Calculated properties

[DFT-r2SCAN] amorphous ternary oxide containing indium and gallium in a mole ratio of 2 to 1, O atom (bonded to 3 In and 1 Ga; 3.25 Å from the defect) at interstitial H (charge -1; as H on metal; nearest metals In at 1.8 Å, In at 2.2 Å, Ga at 2.3 Å, In at 2.6 Å and Ga at 3.5 Å) (remark: not checked against measurements; a learned potential made the glass; usually not the lowest form at this charge; without the cell's charged background, about 0.2 eV higher per unit of positive charge; with the core hole its sign may differ): ΔE_B(O 1s, initial state) with respect to the pristine-film O average = -0.06 eV, initial-state oxygen 1s core-electron binding energy minus that of the same atom without the defect = 0.03 eV
[DFT-r2SCAN] melt-quenched amorphous InGaZnO4 (quench rate 270 K/ps), O atom (bonded to 2 In and 2 Zn; 3.64 Å from the defect) at an O vacancy holding one H (charge -1; as H on metal; the missing O was bonded to 1 In, 1 Ga and 2 Zn; nearest metals Ga at 1.9 Å, In at 2.2 Å, Zn at 2.2 Å, Zn at 2.7 Å and Zn at 3.6 Å) (remark: not checked against measurements; a learned potential made the glass; it may ionize in a larger cell; metals trap two of the electrons, and in HSE06 such forms are almost never as stable as charge +1; without the cell's charged background, about 0.2 eV higher per unit of positive charge; with the core hole its sign may differ): ΔE_B(O 1s, initial state) with respect to the pristine-film O average = -0.23 eV, initial-state oxygen 1s core-electron binding energy minus that of the same atom without the defect = -0.20 eV
[DFT-r2SCAN] a-In–Ga–Zn–O with cation ratio In:Ga:Zn = 4:1:1, O atom (bonded to 1 In, 1 Ga and 2 Zn; 3.80 Å from the defect) at an O vacancy holding one H (charge +1; as H on metal; the missing O was bonded to 2 In, 1 Ga and 1 Zn; nearest metals In at 2.1 Å, Ga at 2.1 Å, In at 2.2 Å, Zn at 2.4 Å and Zn at 3.4 Å) (remark: not checked against measurements; a learned potential made the glass; without the cell's charged background, about 0.2 eV higher per unit of positive charge; with the core hole its sign may differ): ΔE_B(O 1s, initial state) with respect to the pristine-film O average = -0.05 eV, initial-state oxygen 1s core-electron binding energy minus that of the same atom without the defect = 0.07 eV
[DFT-r2SCAN] a-In–Ga–Zn–O with cation ratio In:Ga:Zn = 2:1:2, O atom (bonded to 1 In, 2 Ga and 1 Zn; 3.40 Å from the defect) at an O vacancy holding one H (charge +1; as H on metal; the missing O was bonded to 2 In, 1 Ga and 1 Zn; nearest metals Zn at 1.9 Å, In at 2.2 Å, Ga at 2.4 Å, In at 2.6 Å and Zn at 3.1 Å) (remark: not checked against measurements; a learned potential made the glass; without the cell's charged background, about 0.2 eV higher per unit of positive charge; with the core hole its sign may differ): ΔE_B(O 1s, initial state) with respect to the pristine-film O average = 0.17 eV, initial-state oxygen 1s core-electron binding energy minus that of the same atom without the defect = -0.02 eV
[DFT-r2SCAN] amorphous In-Ga-Zn oxide (In:Ga:Zn = 10:1:1), O atom (bonded to 3 In; 3.24 Å from the defect) at interstitial H (charge +1; as a hydroxyl; nearest metals In at 2.6 Å, In at 2.7 Å, In at 2.8 Å, Ga at 3.0 Å and In at 3.2 Å) (remark: not checked against measurements; a learned potential made the glass; without the cell's charged background, about 0.2 eV higher per unit of positive charge; with the core hole its sign may differ): ΔE_B(O 1s, initial state) with respect to the pristine-film O average = 0.11 eV, initial-state oxygen 1s core-electron binding energy minus that of the same atom without the defect = 0.10 eV
[DFT-r2SCAN] a-In–Ga–Zn–O with cation ratio In:Ga:Zn = 2:3:1, O atom (bonded to 1 In and 2 Ga; to 2 In and 1 Ga without the defect; 3.11 Å from the defect) at an O vacancy holding one H (charge +1; as H on metal; the missing O was bonded to 1 In, 2 Ga and 1 Zn; nearest metals Ga at 2.0 Å, Ga at 2.2 Å, Zn at 2.2 Å, In at 2.6 Å and Ga at 2.9 Å) (remark: not checked against measurements; a learned potential made the glass; includes a lasting rearrangement of the glass; without the cell's charged background, about 0.2 eV higher per unit of positive charge; with the core hole its sign may differ): ΔE_B(O 1s, initial state) with respect to the pristine-film O average = 0.27 eV, initial-state oxygen 1s core-electron binding energy minus that of the same atom without the defect = 0.55 eV
[DFT-r2SCAN] a-In–Ga–Zn–O with cation ratio In:Ga:Zn = 1:1:4, O atom (bonded to 1 In, 1 Ga and 1 Zn; to 1 In, 1 Ga and 2 Zn without the defect; 2.32 Å from the defect) at an O vacancy (charge +2; the missing O was bonded to 2 Ga and 1 Zn; nearest metals Zn at 2.6 Å, Ga at 3.0 Å, Zn at 3.1 Å, Ga at 3.1 Å and In at 3.1 Å) (remark: not checked against measurements; a learned potential made the glass; includes a lasting rearrangement of the glass; without the cell's charged background, about 0.2 eV higher per unit of positive charge; with the core hole its sign may differ): ΔE_B(O 1s, initial state) with respect to the pristine-film O average = 0.14 eV, initial-state oxygen 1s core-electron binding energy minus that of the same atom without the defect = -0.03 eV
[DFT-r2SCAN] a-In–Ga–Zn–O with cation ratio In:Ga:Zn = 1:1:2, O atom (bonded to 1 In and 2 Ga; 3.38 Å from the defect) at interstitial H (charge -1; as a hydroxyl; nearest metals Ga at 2.4 Å, In at 2.7 Å, In at 2.8 Å, Zn at 3.0 Å and In at 3.0 Å) (remark: not checked against measurements; a learned potential made the glass; it may ionize in a larger cell; metals trap two of the electrons, and in HSE06 such forms are almost never as stable as charge +1; includes a lasting rearrangement of the glass; without the cell's charged background, about 0.2 eV higher per unit of positive charge; with the core hole its sign may differ): ΔE_B(O 1s, initial state) with respect to the pristine-film O average = 0.32 eV, initial-state oxygen 1s core-electron binding energy minus that of the same atom without the defect = -0.07 eV
[DFT-r2SCAN] a-In–Ga–Zn–O with cation ratio In:Ga:Zn = 3:2:1, O atom (bonded to 3 In; to 4 In without the defect; 3.95 Å from the defect) at an O vacancy (charge 0; the missing O was bonded to 2 In and 2 Ga; nearest metals In at 1.9 Å, Ga at 2.2 Å, In at 2.3 Å, Ga at 2.4 Å and In at 2.9 Å) (remark: not checked against measurements; a learned potential made the glass; with the core hole its sign may differ): ΔE_B(O 1s, initial state) with respect to the pristine-film O average = -0.36 eV, initial-state oxygen 1s core-electron binding energy minus that of the same atom without the defect = -0.23 eV
[DFT-r2SCAN] amorphous ternary oxide containing gallium and zinc in a mole ratio of 5 to 1, O atom (bonded to 2 Ga and 1 Zn; to 3 Ga without the defect; 2.91 Å from the defect) at an O vacancy holding one H (charge +1; as H on metal; the missing O was bonded to 3 Ga; nearest metals Ga at 1.8 Å, Ga at 2.0 Å, Ga at 2.0 Å, Zn at 3.2 Å and Ga at 3.4 Å) (remark: not checked against measurements; a learned potential made the glass; includes a lasting rearrangement of the glass; without the cell's charged background, about 0.2 eV higher per unit of positive charge; with the core hole its sign may differ): ΔE_B(O 1s, initial state) with respect to the pristine-film O average = -0.41 eV, initial-state oxygen 1s core-electron binding energy minus that of the same atom without the defect = -0.03 eV
[DFT-r2SCAN] amorphous In-Zn oxide (In:Zn = 1:1), O atom (bonded to 2 In and 2 Zn; 2.79 Å from the defect) at an O vacancy holding two H (charge +2; as one H on metal and a hydroxyl; the missing O was bonded to 2 In and 1 Zn; nearest metals Zn at 1.9 Å, In at 2.0 Å, In at 2.3 Å, In at 3.2 Å and In at 3.4 Å) (remark: not checked against measurements; a learned potential made the glass; without the cell's charged background, about 0.2 eV higher per unit of positive charge; with the core hole its sign may differ): ΔE_B(O 1s, initial state) with respect to the pristine-film O average = 0.04 eV, initial-state oxygen 1s core-electron binding energy minus that of the same atom without the defect = 0.14 eV
[DFT-r2SCAN] a-In–Ga–Zn–O with cation ratio In:Ga:Zn = 1:3:2, O atom (bonded to 2 Ga and 1 Zn; 3.09 Å from the defect) at an O vacancy holding one H (charge +1; as H on metal; the missing O was bonded to 3 Ga; nearest metals Ga at 1.7 Å, Ga at 1.9 Å, Ga at 2.0 Å, Zn at 3.5 Å and Zn at 3.5 Å) (remark: not checked against measurements; a learned potential made the glass; without the cell's charged background, about 0.2 eV higher per unit of positive charge; with the core hole its sign may differ): ΔE_B(O 1s, initial state) with respect to the pristine-film O average = 0.11 eV, initial-state oxygen 1s core-electron binding energy minus that of the same atom without the defect = -0.17 eV
[DFT-r2SCAN] amorphous In-Ga oxide (In:Ga = 1:1), O atom (bonded to 1 In and 2 Ga; 2.71 Å from the defect) at an O vacancy holding one H (charge +1; as H on metal; the missing O was bonded to 1 In and 2 Ga; nearest metals Ga at 1.7 Å, In at 2.2 Å, Ga at 2.8 Å, In at 3.4 Å and Ga at 3.6 Å) (remark: not checked against measurements; a learned potential made the glass; includes a lasting rearrangement of the glass; without the cell's charged background, about 0.2 eV higher per unit of positive charge; with the core hole its sign may differ): ΔE_B(O 1s, initial state) with respect to the pristine-film O average = 0.07 eV, initial-state oxygen 1s core-electron binding energy minus that of the same atom without the defect = 0.12 eV
[DFT-r2SCAN] a-In–Ga–Zn–O with cation ratio In:Ga:Zn = 2:1:1, O atom (bonded to 2 In, 1 Ga and 1 Zn; 3.86 Å from the defect) at an O vacancy holding two H (charge 0; as two H on metals; the missing O was bonded to 1 In, 1 Ga and 2 Zn; nearest metals In at 1.9 Å, Ga at 2.0 Å, Zn at 2.1 Å, Zn at 2.2 Å and Zn at 3.6 Å) (remark: not checked against measurements; a learned potential made the glass; with the core hole its sign may differ): ΔE_B(O 1s, initial state) with respect to the pristine-film O average = 0.53 eV, initial-state oxygen 1s core-electron binding energy minus that of the same atom without the defect = -0.01 eV
[DFT-r2SCAN] amorphous ternary oxide containing indium and zinc in a mole ratio of 1 to 5, O vacancy holding one H (charge -1; with two electrons trapped on metals) (remark: not checked against measurements; a learned potential made the glass; without the cell's charged background, about 0.2 eV higher per unit of positive charge; with the core hole its sign may differ; most sites may ionize in a larger cell; most sites are probably less stable than at charge +1): initial-state ΔE_B(O 1s) (mean for the defect's O neighbors within 4 Å, referenced to the same atoms in the defect-free cell, averaged over 5 sites) = -0.04 eV, initial-state O 1s BE shift (avg. over O within 4 Å of the defect vs. same atoms without it, min. of 5 sites) = -0.08 eV, initial-state O 1s binding energy shift (averaged over O atoms within 4 Å of the defect, relative to the same atoms in the defect-free structure, maximum of 5 sites) = 0.01 eV
[DFT-r2SCAN] a-In–Ga–Zn–O with cation ratio In:Ga:Zn = 5:1:6, O atom (bonded to 1 In and 3 Zn; 3.68 Å from the defect) at interstitial H (charge -1; as a hydroxyl; nearest metals Zn at 2.4 Å, Zn at 2.5 Å, In at 2.6 Å, In at 2.6 Å and In at 3.1 Å) (remark: not checked against measurements; a learned potential made the glass; it may ionize in a larger cell; metals trap two of the electrons, and in HSE06 such forms are almost never as stable as charge +1; includes a lasting rearrangement of the glass; without the cell's charged background, about 0.2 eV higher per unit of positive charge; with the core hole its sign may differ): ΔE_B(O 1s, initial state) with respect to the pristine-film O average = 0.43 eV, initial-state oxygen 1s core-electron binding energy minus that of the same atom without the defect = 0.39 eV
[DFT-r2SCAN] a-In–Ga–Zn–O with cation ratio In:Ga:Zn = 3:1:1, O atom (bonded to 3 In; to 4 In without the defect; 2.06 Å from the defect) at interstitial H (charge +1; as a hydroxyl; nearest metals In at 2.5 Å, Zn at 2.6 Å, In at 2.8 Å, In at 2.8 Å and Zn at 2.8 Å) (remark: not checked against measurements; a learned potential made the glass; includes a lasting rearrangement of the glass; without the cell's charged background, about 0.2 eV higher per unit of positive charge; with the core hole its sign may differ): ΔE_B(O 1s, initial state) with respect to the pristine-film O average = -0.02 eV, initial-state oxygen 1s core-electron binding energy minus that of the same atom without the defect = -0.29 eV
[DFT-r2SCAN] amorphous In2O3, O atom (bonded to 4 In; 3.17 Å from the defect) at an O vacancy holding one H (charge +1; as H on metal; the missing O was bonded to 3 In; nearest metals In at 2.0 Å, In at 2.2 Å, In at 2.5 Å, In at 3.2 Å and In at 3.7 Å) (remark: not checked against measurements; a learned potential made the glass; without the cell's charged background, about 0.2 eV higher per unit of positive charge; with the core hole its sign may differ): ΔE_B(O 1s, initial state) with respect to the pristine-film O average = 0.27 eV, initial-state oxygen 1s core-electron binding energy minus that of the same atom without the defect = 0.03 eV
[DFT-r2SCAN] amorphous ternary oxide containing gallium and zinc in a mole ratio of 2 to 1, O atom (bonded to 2 Ga and 2 Zn; 2.77 Å from the defect) at an O vacancy (charge 0; the missing O was bonded to 1 Ga and 2 Zn; nearest metals Zn at 1.3 Å, Ga at 1.8 Å, Zn at 2.8 Å, Ga at 3.0 Å and Zn at 3.1 Å) (remark: not checked against measurements; a learned potential made the glass; includes a lasting rearrangement of the glass; with the core hole its sign may differ): ΔE_B(O 1s, initial state) with respect to the pristine-film O average = 0.72 eV, initial-state oxygen 1s core-electron binding energy minus that of the same atom without the defect = -0.04 eV
[DFT-r2SCAN] a-In–Ga–Zn–O with cation ratio In:Ga:Zn = 2:2:1, O atom (bonded to 3 In; 3.75 Å from the defect) at interstitial H (charge -1; as a hydroxyl; nearest metals Zn at 2.6 Å, In at 2.7 Å, In at 2.8 Å, In at 3.0 Å and Ga at 3.2 Å) (remark: not checked against measurements; a learned potential made the glass; metals trap two of the electrons, and in HSE06 such forms are almost never as stable as charge +1; includes a lasting rearrangement of the glass; without the cell's charged background, about 0.2 eV higher per unit of positive charge; with the core hole its sign may differ): ΔE_B(O 1s, initial state) with respect to the pristine-film O average = -0.10 eV, initial-state oxygen 1s core-electron binding energy minus that of the same atom without the defect = 0.09 eV
[DFT-r2SCAN] a-In–Ga–Zn–O with cation ratio In:Ga:Zn = 5:1:3, O atom (bonded to 2 In and 1 Zn; 3.35 Å from the defect) at an O vacancy holding two H (charge +2; as one H on metal and a hydroxyl; the missing O was bonded to 3 In and 1 Zn; nearest metals In at 2.1 Å, In at 2.1 Å, In at 2.6 Å, Zn at 2.7 Å and In at 3.6 Å) (remark: not checked against measurements; a learned potential made the glass; includes a lasting rearrangement of the glass; without the cell's charged background, about 0.2 eV higher per unit of positive charge; with the core hole its sign may differ): ΔE_B(O 1s, initial state) with respect to the pristine-film O average = -0.69 eV, initial-state oxygen 1s core-electron binding energy minus that of the same atom without the defect = -0.13 eV
[PBEsol on HSE06 geometries] amorphous HfO2 film on amorphous InGa3Zn2O8, model's only O atom bonded to one Ga, one Hf and one In in the amorphous InGa3Zn2O8 in a stack (remark: atoms' shifts narrowly missed their lab check; one small model of the interface): O 1s binding energy shift in the initial-state approximation, relative to the average binding energy in the interior of the amorphous InGa3Zn2O8 = -0.83 eV
[DFT-r2SCAN] amorphous ternary oxide containing gallium and zinc in a mole ratio of 1 to 2, O atom (bonded to 4 Zn; 2.86 Å from the defect) at an O vacancy holding two H (charge 0; as two H on metals; the missing O was bonded to 1 Ga and 3 Zn; nearest metals Zn at 1.6 Å, Ga at 1.9 Å, Zn at 1.9 Å, Zn at 3.0 Å and Zn at 3.2 Å) (remark: not checked against measurements; a learned potential made the glass; with the core hole its sign may differ): ΔE_B(O 1s, initial state) with respect to the pristine-film O average = 0.04 eV, initial-state oxygen 1s core-electron binding energy minus that of the same atom without the defect = 0.11 eV
[DFT-r2SCAN] a-In–Ga–Zn–O with cation ratio In:Ga:Zn = 1:2:1, O atom (bonded to 1 In, 1 Ga and 1 Zn; 3.58 Å from the defect) at interstitial H (charge -1; as a hydroxyl; nearest metals Zn at 2.4 Å, Ga at 2.5 Å, Zn at 2.6 Å, Ga at 2.7 Å and Zn at 2.7 Å) (remark: not checked against measurements; a learned potential made the glass; it may ionize in a larger cell; metals trap two of the electrons, and in HSE06 such forms are almost never as stable as charge +1; without the cell's charged background, about 0.2 eV higher per unit of positive charge; with the core hole its sign may differ): ΔE_B(O 1s, initial state) with respect to the pristine-film O average = -0.30 eV, initial-state oxygen 1s core-electron binding energy minus that of the same atom without the defect = -0.12 eV